BaCuP (No. 194) | G0W0 from r²SCAN | hot-electron lifetime at 2 eV (G0W0) 6.1 fs | G₀W₀ IMFP for 2 eV electrons 3.0 nm | G₀W₀ IMFP for 5 eV electrons 1.5 nm | G0W0 quasiparticle lifetime of holes 2 eV below the Fermi level 5.9 fs | G0W0 hole inelastic mean free path at 2 eV 1.8 nm
ZrHSe (No. 8) | G0W0 from r²SCAN | hot-electron lifetime at 2 eV (G0W0) 6.0 fs | G₀W₀ IMFP for 2 eV electrons 1.8 nm
Sc5Si2Sb2 (No. 64) | G0W0 from r²SCAN | hot-electron lifetime at 2 eV (G0W0) 4.1 fs | G₀W₀ IMFP for 2 eV electrons 0.7 nm | G₀W₀ IMFP for 5 eV electrons 0.3 nm | G0W0 quasiparticle lifetime of holes 2 eV below the Fermi level 6.9 fs | G0W0 hole inelastic mean free path at 2 eV 1.5 nm
TiMo2C2 (C2/c) | G0W0 from r²SCAN | hot-electron lifetime at 2 eV (G0W0) 7.1 fs | G₀W₀ IMFP for 2 eV electrons 1.7 nm | G₀W₀ IMFP for 5 eV electrons 0.5 nm | G0W0 quasiparticle lifetime of holes 2 eV below the Fermi level 6.8 fs | G0W0 hole inelastic mean free path at 2 eV 2.2 nm
Ti3SiN (No. 63) | G0W0 from r²SCAN | hot-electron lifetime at 2 eV (G0W0) 5.5 fs | G₀W₀ IMFP for 2 eV electrons 1.2 nm | G₀W₀ IMFP for 5 eV electrons 0.3 nm | G0W0 quasiparticle lifetime of holes 2 eV below the Fermi level 5.5 fs | G0W0 hole inelastic mean free path at 2 eV 1.4 nm
yttrium palladium borocarbide (YPd2B2C) (No. 139) | G0W0 from r²SCAN | hot-electron lifetime at 2 eV (G0W0) 5.4 fs | G₀W₀ IMFP for 2 eV electrons 4.1 nm | G₀W₀ IMFP for 5 eV electrons 1.0 nm | G0W0 quasiparticle lifetime of holes 2 eV below the Fermi level 10.1 fs | G0W0 hole inelastic mean free path at 2 eV 4.6 nm
Sc2AsSe (P63/mmc) | G0W0 from r²SCAN | hot-electron lifetime at 2 eV (G0W0) 2.8 fs | G₀W₀ IMFP for 2 eV electrons 0.7 nm | G₀W₀ IMFP for 5 eV electrons 0.6 nm | G0W0 quasiparticle lifetime of holes 2 eV below the Fermi level 12.1 fs | G0W0 hole inelastic mean free path at 2 eV 4.6 nm
Li6Sr2Mg (No. 164) | G0W0 from r²SCAN | hot-electron lifetime at 2 eV (G0W0) 2.7 fs | G₀W₀ IMFP for 2 eV electrons 1.2 nm | G₀W₀ IMFP for 5 eV electrons 0.3 nm | G0W0 quasiparticle lifetime of holes 2 eV below the Fermi level 1.8 fs | G0W0 hole inelastic mean free path at 2 eV 0.8 nm
Heusler ScAg2In | G0W0 from r²SCAN | hot-electron lifetime at 2 eV (G0W0) 6.0 fs | G₀W₀ IMFP for 2 eV electrons 1.4 nm | G₀W₀ IMFP for 5 eV electrons 0.52 nm | G0W0 quasiparticle lifetime of holes 2 eV below the Fermi level 5.8 fs | G0W0 hole inelastic mean free path at 2 eV 5.5 nm
Ti4Rh3 (No. 148) | G0W0 from r²SCAN | hot-electron lifetime at 2 eV (G0W0) 2.35 fs | G₀W₀ IMFP for 2 eV electrons 0.6 nm | G₀W₀ IMFP for 5 eV electrons 0.6 nm | G0W0 quasiparticle lifetime of holes 2 eV below the Fermi level 6.4 fs | G0W0 hole inelastic mean free path at 2 eV 2.1 nm
alpha-molybdenum digermanide | G0W0 from r²SCAN | hot-electron lifetime at 2 eV (G0W0) 14.3 fs | G₀W₀ IMFP for 2 eV electrons 4.3 nm | G₀W₀ IMFP for 5 eV electrons 1.1 nm | G0W0 quasiparticle lifetime of holes 2 eV below the Fermi level 13.2 fs | G0W0 hole inelastic mean free path at 2 eV 3.1 nm
Pt3Cu4Zn (No. 71) | G0W0 from r²SCAN | hot-electron lifetime at 2 eV (G0W0) 10.6 fs | G₀W₀ IMFP for 2 eV electrons 12.3 nm | G₀W₀ IMFP for 5 eV electrons 2.6 nm | G0W0 quasiparticle lifetime of holes 2 eV below the Fermi level 6.5 fs | G0W0 hole inelastic mean free path at 2 eV 1.0 nm
Nb2Se3 (P21/m) | G0W0 from r²SCAN | hot-electron lifetime at 2 eV (G0W0) 4.4 fs | G₀W₀ IMFP for 2 eV electrons 1.0 nm | G₀W₀ IMFP for 5 eV electrons 0.5 nm | G0W0 quasiparticle lifetime of holes 2 eV below the Fermi level 6.1 fs | G0W0 hole inelastic mean free path at 2 eV 1.9 nm
Nb2Ru3Zn (Cmmm) | G0W0 from r²SCAN | hot-electron lifetime at 2 eV (G0W0) 6.7 fs | G₀W₀ IMFP for 2 eV electrons 2.1 nm | G₀W₀ IMFP for 5 eV electrons 1.3 nm | G0W0 quasiparticle lifetime of holes 2 eV below the Fermi level 15.2 fs | G0W0 hole inelastic mean free path at 2 eV 5.0 nm
AgBi3 (No. 44) | G0W0 from r²SCAN | hot-electron lifetime at 2 eV (G0W0) 8.8 fs | G₀W₀ IMFP for 2 eV electrons 7.1 nm | G₀W₀ IMFP for 5 eV electrons 2.0 nm | G0W0 quasiparticle lifetime of holes 2 eV below the Fermi level 7.6 fs | G0W0 hole inelastic mean free path at 2 eV 5.4 nm
Au4HgIn3 (No. 25) | G0W0 from r²SCAN | hot-electron lifetime at 2 eV (G0W0) 17.5 fs | G₀W₀ IMFP for 2 eV electrons 22.1 nm | G₀W₀ IMFP for 5 eV electrons 3.8 nm | G0W0 quasiparticle lifetime of holes 2 eV below the Fermi level 14.1 fs | G0W0 hole inelastic mean free path at 2 eV 14.4 nm
A15 Nb3Ga (Pm-3n) | G0W0 from r²SCAN | hot-electron lifetime at 2 eV (G0W0) 6.3 fs | G₀W₀ IMFP for 2 eV electrons 4.0 nm | G₀W₀ IMFP for 5 eV electrons 0.6 nm | G0W0 quasiparticle lifetime of holes 2 eV below the Fermi level 3.9 fs | G0W0 hole inelastic mean free path at 2 eV 1.0 nm
Ni3Pd4 (No. 12) | G0W0 from r²SCAN | hot-electron lifetime at 2 eV (G0W0) 3.9 fs | G₀W₀ IMFP for 2 eV electrons 4.8 nm | G₀W₀ IMFP for 5 eV electrons 2.1 nm | G0W0 quasiparticle lifetime of holes 2 eV below the Fermi level 1.7 fs | G0W0 hole inelastic mean free path at 2 eV 0.4 nm
La2Ni2Te (No. 187) | G0W0 from r²SCAN | hot-electron lifetime at 2 eV (G0W0) 8.8 fs | G₀W₀ IMFP for 2 eV electrons 0.6 nm | G₀W₀ IMFP for 5 eV electrons 0.4 nm | G0W0 quasiparticle lifetime of holes 2 eV below the Fermi level 3.0 fs | G0W0 hole inelastic mean free path at 2 eV 0.33 nm
Ti4Al3 (No. 191) | G0W0 from r²SCAN | hot-electron lifetime at 2 eV (G0W0) 3.9 fs | G₀W₀ IMFP for 2 eV electrons 1.3 nm | G₀W₀ IMFP for 5 eV electrons 0.4 nm | G0W0 quasiparticle lifetime of holes 2 eV below the Fermi level 3.1 fs | G0W0 hole inelastic mean free path at 2 eV 1.4 nm
Co2Si-type dinickel germanide | G0W0 from r²SCAN | hot-electron lifetime at 2 eV (G0W0) 7.0 fs | G₀W₀ IMFP for 2 eV electrons 4.1 nm | G₀W₀ IMFP for 5 eV electrons 1.8 nm | G0W0 quasiparticle lifetime of holes 2 eV below the Fermi level 3.8 fs | G0W0 hole inelastic mean free path at 2 eV 0.3 nm
ψ-Au3In2 | G0W0 from r²SCAN | hot-electron lifetime at 2 eV (G0W0) 14.9 fs | G₀W₀ IMFP for 2 eV electrons 16.8 nm | G₀W₀ IMFP for 5 eV electrons 3.24 nm | G0W0 quasiparticle lifetime of holes 2 eV below the Fermi level 16.2 fs | G0W0 hole inelastic mean free path at 2 eV 17.0 nm
Ag4Zn3Al2 (No. 2) | G0W0 from r²SCAN | hot-electron lifetime at 2 eV (G0W0) 18.6 fs | G₀W₀ IMFP for 2 eV electrons 17.2 nm | G₀W₀ IMFP for 5 eV electrons 3.89 nm | G0W0 quasiparticle lifetime of holes 2 eV below the Fermi level 15.9 fs | G0W0 hole inelastic mean free path at 2 eV 16.7 nm
CaNiGa4 (Cmcm) | G0W0 from r²SCAN | hot-electron lifetime at 2 eV (G0W0) 12.8 fs | G₀W₀ IMFP for 2 eV electrons 8.7 nm | G₀W₀ IMFP for 5 eV electrons 1.22 nm | G0W0 quasiparticle lifetime of holes 2 eV below the Fermi level 7.2 fs | G0W0 hole inelastic mean free path at 2 eV 1.2 nm